Calculated properties

crystal & symmetry & case & theory & remark & result \\
\hline
TiC (311) surface & Fm-3m, No. 225 & slab thickness 15.7 Å, 1×1 cell, relaxed, interplanar spacing at the cleavage plane 0.65 Å, terminations C and Ti, Ti side, Ti site at depth 1.23 Å from the outermost atom & r²SCAN & may depend on the slab's thickness; r2SCAN probably overstates the clean faces' magnetism & out-of-plane displacement Δz from the bulk site (positive outward) -0.09 angstrom; magnitude of the lateral shift from the unrelaxed bulk position 0.04 angstrom; Bader effective charge Q 1.68 e; nearest Ti–C separation 2.046 angstrom; local magnetic moment 0.15 μB \\
single gas-phase pair of neutral Sc and Ag atoms & - & lowest electronic state found, relative to the separated-atom limit & scalar-relativistic Hartree-Fock & not checked against measurements & E_int at R = 0.6 Å 983.6 eV; E_int at R = 0.7 Å 558.8 eV; E_int at R = 0.8 Å 327.7 eV; E_int at R = 0.9 Å 201.3 eV; E_int at R = 1 Å 128.6 eV; E_int at R = 1.1 Å 84.35 eV \\
W native oxide, modeled as a-WO3 with 4.1 OH/nm² & - & reaction Ru(EtCp)(NC4H4) → RuC11H13N(H)* (in which the surface's O-H bond parts, with what it took from the surface in brackets; Ru(EtCp)(NC4H4) = (ethylcyclopentadienyl)(pyrrolyl)ruthenium), A = 1.46 nm² per cell & HSE06-D3(BJ)//r²SCAN+rVV10 & not checked against measurements; one patch of a glass that a learned potential made & energy of the adsorbed products relative to the separated reactants -1.77 eV \\
wurtzite Al0.75Sc0.25N with Hf on 6.25% of the cation sites and compensating vacancies on 2.08% of the cation sites & - & (0001) film at +2% biaxial strain, one quasi-random Al32Sc12Hf3N48 cell & r²SCAN+rVV10 & not checked against measurements & unit-cell edge length a 3.339 angstrom; lattice constant c 4.802 angstrom \\
Y-doped, O-deficient tetragonal HfO2 (P42/nmc) with Y on 12.5% of cation sites and compensating vacancies on 3.12% of O sites & - & fully relaxed Hf28Y4O62 supercell, one special quasi-random structure & DFT-LDA & the same calculation in r2SCAN+rVV10 missed its lab check; the tetragonal cell is distorted, and is tetragonal only on average; the cell is held, and may deform if free & ε_r^S (static, mean) 31.5; smallest eigenvalue of the static ε_r tensor at zero strain change 29.1; median principal value of the static relative permittivity tensor, constant strain 31.0; largest principal low-frequency dielectric constant, clamped (fixed strain) 34.5 \\
chlorine-covered silicon (001) 2×1 surface & - & reaction Ge2H6(g) + Cl* → GeH3* + GeH3Cl(g) (exchange with a surface group; the two bonds swap partners) at a surface Ge atom next to Ge, A = 2.36 nm² per surface cell & RPBE//r²SCAN+rVV10 & not checked against measurements; includes a rearrangement after desorption & desorption energy E_des (gaseous product) -1.19 eV \\
Ti2CN & I41/amd, No. 141 & hydrogen trapped by the titanium vacancy & r²SCAN & not checked against measurements & log10 of the vacancy concentration per host atom required to trap 50% of the H at 100 °C -26.7; log10 of the vacancy concentration per host atom required to trap 50% of the H at 400 °C -14.9; log10 of the vacancy concentration per host atom required to trap 50% of the H at 800 °C -9.5 \\
4H-SiC & P63mc, No. 186 & P_Si-V_Si complex, 4H structure, defect charge -1, electron spin 1, one hexagonal and one quasicubic Si lattice site, nearly Cs-symmetric & HSE & such values missed their lab check; not corrected for spin contamination & spin-spin contribution to the zero-field splitting D 1919 MHz; unsigned ZFS E value (electron spin dipolar term only) 334 MHz \\
amorphous InGaZnO4 with a low mass density of 5.53 g cm⁻³ & - & O atom (neighbours Ga at 1.85 Å (which has 5 O), Zn at 1.97 Å (5 O), Zn at 1.98 Å (5 O); 2.31 Å from the defect) with the most spin in its sphere at interstitial H (charge 0; as H on metal; nearest metals Zn at 1.8 Å, Zn at 1.8 Å, Zn at 2.8 Å, Ga at 3.1 Å and Ga at 3.1 Å) & LAK on r²SCAN geometries & a learned potential made the glass; the structure isn't a minimum in HSE06; this form is never the stable one in HSE06 & s-orbital spin population in the atom's PAW sphere 0.006 electrons; p-electron spin moment of the atom within its PAW sphere 0.209 electrons \\
hydrogen-terminated germanium (110) with one Ge-H bond per top-layer atom & - & etch step (*Ge)(*GeH)2GeH + HBr(g) → (*Ge)(*GeH)2GeBr + H2(g) (HBr replacing H), simulation cell of 1.36 nm² & HSE06-D3(BJ)//r²SCAN+rVV10 & its k-points omit Γ, so the gap may be too wide & calculated band gap of the thin slab before the reaction step, including surface states 2.47 eV; vacuum-referenced highest occupied eigenvalue of the slab prior to the step -5.15 eV; slab conduction band minimum (CBM) including surface states, relative to vacuum, before reaction -2.68 eV; calculated gap between the highest occupied and lowest unoccupied levels of the thin slab at the TS, including surface states 2.03 eV; calculated thin-slab band gap including surface states after the reaction step and removal of any gaseous product 2.46 eV; highest occupied energy level of the slab relative to vacuum after the reaction step and removal of any gaseous product -5.39 eV \\
initially bare Pt(110), after adsorbing 2.3 Cl per nm² & - & reaction 1/2 Cl2(g) → Cl(surface), 0.87 nm² cell & rev-vdW-DF2//r²SCAN+rVV10 & r2SCAN+rVV10 missed its lab check; its electronic state is in doubt; r2SCAN+rVV10's magnetism here may be an artefact & average reaction energy from zero to this coverage -2.01 eV; mean differential reaction energy over the coverage step from 1.1 per nm² to this coverage -2.03 eV \\
rock-salt MgO supercell with 8 of its 16 Mg atoms replaced by Be & - & one special quasirandom structure, stress-free, space group P1, pseudo-cubic axes ordered a ≤ b ≤ c & r²SCAN+rVV10 & not checked against measurements; the rock-salt cell is probably only metastable & unit-cell edge length a 4.083 angstrom; b 4.084 angstrom; lattice parameter c 4.253 angstrom; cell volume per formula unit 17.69 Å^3; largest deviation of α, β or γ from 90° 3.4 ° \\
vapor-phase elimination of atomic Cl from WClBr4 to give WBr4 & - & - & B2GP-PLYP-D3(BJ)//ωB97X-D3(BJ) & not checked against measurements & BDE at 0 K 2.82 eV \\
gaseous As(SiMe3)Cl2 & - & - & PBE0-D3(BJ) & - & As-Si bond length (central atom to ligand) 2.411 angstrom; As-Cl bond length (central atom to ligand) 2.196 angstrom; IAO atomic charge at the As center 0.41 e; Bader charge of the central As atom 0.42 e \\
Ga2O3 with an amorphous structure & - & O atom (neighbours Ga at 1.86 Å (which has 4 O), Ga at 1.89 Å (3 O), Ga at 1.90 Å (5 O); 2.91 Å from the defect) at an O vacancy holding one H (charge 0; as H on metal; the missing O was bonded to 3 Ga; nearest metals Ga at 1.7 Å, Ga at 1.8 Å, Ga at 1.9 Å, Ga at 3.3 Å and Ga at 3.3 Å) & r²SCAN & a learned potential made the glass; this form is never the stable one in HSE06 & s-orbital spin population in the atom's PAW sphere 0.006 electrons; p-electron spin moment of the atom within its PAW sphere 0.043 electrons \\
single gas-phase pair of neutral Ti and Pb atoms & - & lowest electronic state found, relative to the separated-atom limit & scalar-relativistic r²SCAN & not checked against measurements & E_int at R = 0.3 Å 10103.9 eV; E_int at R = 0.35 Å 6765.6 eV; E_int at R = 0.4 Å 4638.2 eV; E_int at R = 0.45 Å 3281.2 eV; E_int at R = 0.5 Å 2391.9 eV; E_int at R = 0.6 Å 1337.5 eV \\
amorphous ternary oxide containing indium and zinc in a mole ratio of 1 to 3 & - & Zn atom (bonded to 4 O; 3.91 Å from the defect) at interstitial H (charge +1; as a hydroxyl; nearest metals Zn at 2.4 Å, Zn at 2.5 Å, Zn at 2.6 Å, In at 2.7 Å and Zn at 2.8 Å) & HSE06 on r²SCAN geometries & such values missed their lab check; a learned potential made the glass; includes a lasting rearrangement of the glass & nuclear quadrupole coupling constant C_Q of ⁶⁷Zn 29.2 MHz \\
surface-bound C6H6 on the (10-15) facet of ruthenium & - & in-plane cell area 1.69 nm² & rev-vdW-DF2 & - & work function at a coverage of 2.4 per nm² 3.66 eV; Δq_Bader per adsorbate (mean, negative for electron gain) at 2.4 nm⁻² -0.48 e \\
amorphous In-Ga-Zn oxide (In:Ga:Zn = 4:1:1) & - & O atom (bonded to 3 In and 1 Zn; 3.38 Å from the defect) (the lower in coupling of 2 such) at interstitial H (charge +1; as a hydroxyl; nearest metals In at 2.3 Å, In at 2.6 Å, Zn at 2.6 Å, In at 2.6 Å and In at 2.8 Å) & r²SCAN & such values missed their lab check; a learned potential made the glass & electric quadrupole coupling constant C_Q of the O-17 nucleus -2.21 MHz; asymmetry parameter of the nuclear quadrupole interaction 0.63 \\
amorphous oxide with a metal composition of In:Ga:Zn = 4:2:3 & - & In atom (neighbours O at 2.08, 2.08, 2.10, 2.14 and 2.22 Å; nearest metal Zn at 2.97 Å; 3.18 Å from the defect) at interstitial H (charge 0; as H on metal; nearest metals Zn at 1.7 Å, In at 2.4 Å, Zn at 3.0 Å, In at 3.2 Å and Zn at 3.2 Å) & HSE06 on r²SCAN geometries & a learned potential made the glass; the structure isn't a minimum in HSE06; this form is never the stable one in HSE06 & s-orbital spin population in the atom's PAW sphere -0.001 electrons; p-electron spin moment of the atom within its PAW sphere -0.001 electrons; d contribution to the atomic spin moment inside the PAW sphere 0.000 electrons \\
gas-phase reaction Hf(NH2)(OMe)3 → Hf(OMe)3 + NH2 & - & - & PBE0-D3(BJ) & not checked against measurements & bond strength as the dissociation enthalpy at T = 298 K 413.8 kJ/mol; reaction entropy change at 298 K, 1 bar 171 J/(mol K) \\
gas-phase dissociative ionization e⁻ + GaMe2(NMe2) → GaMe(NMe2)⁺ + CH3 + 2 e⁻ & - & - & ωB97M-V//ωB97X-D3(BJ) & not checked against measurements & 0 K thermochemical threshold energy 9.38 eV \\
product complex of the gas-phase protolysis Ni(CH2CHCH2)Cp + HCl → NiCpCl + CH3CHCH2 & - & in the singlet electronic state & ωB97X-D3(BJ) & - & entropy relative to the separated reactants at 298 K and 1 bar -135.3 J/(mol K); Hirshfeld fragment charge (first reactant) 0.27 e \\
Mo3Al & Pm-3n & off-center C on Mo's site & r²SCAN & not checked against measurements & formation energy above that of the most favorable C site, at the Mo-rich extreme where the formation energy of a native defect falls to zero 1.94 eV; formation energy above that of the most favorable C site, at the Al-rich extreme where the formation energy of a native defect falls to zero 1.25 eV; formation energy relative to the most stable C site, at the midpoint of the chemical potential range 1.60 eV \\
surface step MoOF4* + Al* → MoOF3* + AlF* on the (110) face of molybdenum & - & - & rev-vdW-DF2 & this method puts whole depositions too far uphill & reaction energy with each species adsorbed separately -1.26 eV \\
gas-phase dissociative electron attachment e⁻ + PCl2(OtBu) → PCl2⁻ + OtBu & - & - & PBE0-D3(BJ)//ωB97X-D3(BJ) & not checked against measurements & 0 K thermochemical threshold energy 2.01 eV \\
single gas-phase pair of neutral H and P atoms & - & lowest electronic state found, relative to the separated-atom limit & scalar-relativistic r²SCAN & not checked against measurements & E_int at R = 0.05 Å 3137.0 eV; E_int at R = 0.07 Å 2019.5 eV; E_int at R = 0.1 Å 1217.3 eV; E_int at R = 0.125 Å 861.4 eV; E_int at R = 0.15 Å 636.9 eV; E_int at R = 0.2 Å 382.4 eV \\
gas-phase reaction AlCl2(OH)⁻ → AlCl(OH)⁻ + Cl & - & - & ωB97M-V//ωB97X-D3(BJ) & not checked against measurements & 0 K dissociation energy 3.84 eV \\
bare monoclinic HfO2(001) & - & ordered monolayer of the alcohol C18H38O (R-OH → RO* + H*, R = octadecyl, H* on a surface anion), 3.79 molecules per nm², 1 per cell & rev-vdW-DF2 & - & N_gauche in the tails 0 per cell; avg. no. of bonds to substrate 2 per molecule; average O–Hf bond length (molecule–surface) 2.16 angstrom \\
CaCu5-type SrCu5 & - & - & r²SCAN+SOC + Boltzmann transport & the same calculation in r2SCAN missed its lab check & electron-phonon resistivity at 373 K along [100] 17.5 μΩ cm; ρ_c(373 K), phonon-limited 8.84 μΩ cm; orientationally averaged phonon-limited resistivity at 373 K 13.2 μΩ cm \\
gaseous Nb(OH)⁺ & - & cation of: hydroxoniobium & ωB97M-V//ωB97X-D3(BJ) & - & 2S+1 (ground state) 4 \\
brookite TiO2(001) (Pbca, free-standing slab, 4 cation layers) & - & hkl relative to a 9.2 Å × 5.4 Å × 5.1 Å cell, unpassivated & one-shot HSE06 on r²SCAN+rVV10 orbitals and geometries & not checked against measurements; one-shot gaps come out too wide in this compound; the k-mesh can miss a band edge & electron affinity E_vac − E_C (bulk E_C, avg. of both faces) 3.88 eV \\